DFT results

Pt_2/θ-TaN(0001):NH (1 ML, on the next N sites), best structure from the search, no reaction with the substrate
functional: r²SCAN+rVV10
remark: this method missed its lab check; rests on an intact structure that is metastable against reacting with the surface; the program warned about an electronic state; the slab's magnetism may be an artefact; an idealized termination
cluster binding energy per atom vs. separated adatoms on the surface (positive = bound): 0.91 eV
adatom detachment energy (one atom, final state an isolated adatom): 1.81 eV
energy per atom above the bulk-metal reference: 3.21 eV
per-atom atomisation energy of the adsorbed cluster into gas-phase atoms, leaving the clean slab: 2.90 eV

Zn_6 on W(110)-(2×1)-O (0.5 ML, threefold hollow sites), best structure from the search, no reaction with the substrate
functional: GGA-PBEsol
remark: the same calculation in r2SCAN+rVV10 missed its lab check; a larger cell may hold a lower, longer shape; the flat form isn't level
cluster binding energy per atom vs. separated adatoms on the surface (positive = bound): 0.19 eV
adatom detachment energy (one atom, final state an isolated adatom): 0.26 eV
energy per atom above the bulk-metal reference: 0.31 eV
per-atom atomisation energy of the adsorbed cluster into gas-phase atoms, leaving the clean slab: 1.27 eV
energy required to break up into separate 4- and 2-atom clusters on the surface: 0.33 eV
energy required to break up into separate 3- and 3-atom clusters on the surface: -0.20 eV

cluster of 5 tungsten atoms on a silanized, (101)-oriented α-cristobalite SiO₂ substrate with 2.4 trimethylsilyloxy and 2.4 OH groups per square nanometre, best structure from the search, no reaction with the substrate
functional: GGA-PBEsol
remark: the same calculation in r2SCAN+rVV10 missed its lab check; may include a change of the surface itself; an atom lies within the surface; rests on an intact structure that is metastable against reacting with the surface; a lower structure may have been missed
cluster binding energy per atom vs. separated adatoms on the surface (positive = bound): 4.90 eV
adatom detachment energy (one atom, final state an isolated adatom): 6.84 eV
energy per atom above the bulk-metal reference: 3.88 eV
per-atom atomisation energy of the adsorbed cluster into gas-phase atoms, leaving the clean slab: 5.26 eV

Ag_3 on Mo(110)-(2×1)-O (0.5 ML, threefold hollow sites), best structure from the search, no reaction with the substrate
functional: GGA-PBEsol
remark: the same calculation in r2SCAN+rVV10 missed its lab check
cluster binding energy per atom vs. separated adatoms on the surface (positive = bound): 0.20 eV
energy per atom above the bulk-metal reference: 0.55 eV
per-atom atomisation energy of the adsorbed cluster into gas-phase atoms, leaving the clean slab: 2.54 eV

a 2-atom Mg cluster on Ru(0001), with a full layer of H in fcc hollows, lowest form found, unreacted with the surface
functional: GGA-PBEsol
remark: the same calculation in r2SCAN+rVV10 missed its lab check
cluster binding energy per atom vs. separated adatoms on the surface (positive = bound): 0.07 eV
adatom detachment energy (one atom, final state an isolated adatom): 0.14 eV
energy per atom above the bulk-metal reference: 0.11 eV
per-atom atomisation energy of the adsorbed cluster into gas-phase atoms, leaving the clean slab: 1.60 eV

supported Bi_6 cluster on bare β-phase Mo₂N(001), best structure from the search, no reaction with the substrate
functional: GGA-PBEsol
remark: the same calculation in r2SCAN+rVV10 missed its lab check; a larger cell may hold a lower, longer shape
cluster binding energy per atom vs. separated adatoms on the surface (positive = bound): -0.37 eV
adatom detachment energy (one atom, final state an isolated adatom): -0.36 eV
per-atom atomisation energy of the adsorbed cluster into gas-phase atoms, leaving the clean slab: 4.11 eV
energy required to break up into separate 4- and 2-atom clusters on the surface: 0.74 eV
energy required to break up into separate 3- and 3-atom clusters on the surface: 0.49 eV

2-atom Fe cluster on β-Si₃N₄(101̄0) with 4.5 NH₂ and 4.5 NH per nm², best structure from the search, no reaction with the substrate
functional: r²SCAN+rVV10
remark: this method missed its lab check; may include a change of the surface itself; rests on an intact structure that is metastable against reacting with the surface; the flat form isn't level
cluster binding energy per atom vs. separated adatoms on the surface (positive = bound): 0.47 eV
adatom detachment energy (one atom, final state an isolated adatom): 0.94 eV

3-atom W nanocluster on the Si(100)-(2×1) surface whose dimer atoms are each terminated by one Cl, most stable structure found, including reactions with the surface
functional: r²SCAN+rVV10
remark: this method missed its lab check; an atom lies within the surface; includes the cost of raising sunken adatoms to the surface; it reacts with the surface, and a lower structure may well be missing
cluster binding energy per atom vs. separated adatoms on the surface (positive = bound): 1.16 eV

6-atom Fe cluster on the Rh(111) surface, best structure from the search, no reaction with the substrate
functional: RPBE
remark: the same calculation in r2SCAN+rVV10 missed its lab check
cluster binding energy per atom vs. separated adatoms on the surface (positive = bound): 0.27 eV
adatom detachment energy (one atom, final state an isolated adatom): 0.36 eV
energy per atom above the bulk-metal reference: 0.43 eV
per-atom atomisation energy of the adsorbed cluster into gas-phase atoms, leaving the clean slab: 3.83 eV
energy required to break up into separate 4- and 2-atom clusters on the surface: 0.64 eV
energy required to break up into separate 3- and 3-atom clusters on the surface: 0.60 eV

a 5-atom Mn cluster on bare TiC(100), lowest form found, unreacted with the surface
functional: GGA-PBEsol
remark: the same calculation in r2SCAN+rVV10 missed its lab check
cluster binding energy per atom vs. separated adatoms on the surface (positive = bound): 1.05 eV
adatom detachment energy (one atom, final state an isolated adatom): 1.00 eV
per-atom atomisation energy of the adsorbed cluster into gas-phase atoms, leaving the clean slab: 3.51 eV
energy required to break up into separate 3- and 2-atom clusters on the surface: 2.13 eV

a 4-atom Sn cluster on bare GaAs(110), lowest form found, unreacted with the surface
functional: r²SCAN+rVV10
remark: this method missed its lab check; the flat form isn't level
cluster binding energy per atom vs. separated adatoms on the surface (positive = bound): 0.39 eV
adatom detachment energy (one atom, final state an isolated adatom): 0.70 eV
per-atom atomisation energy of the adsorbed cluster into gas-phase atoms, leaving the clean slab: 3.05 eV
energy required to break up into separate 2- and 2-atom clusters on the surface: 0.73 eV

3-atom Re cluster on the bare GaN(101̄0) surface, best structure from the search, no reaction with the substrate
functional: r²SCAN+rVV10
remark: this method missed its lab check; rests on an intact structure that is metastable against reacting with the surface
cluster binding energy per atom vs. separated adatoms on the surface (positive = bound): 1.50 eV
adatom detachment energy (one atom, final state an isolated adatom): 2.02 eV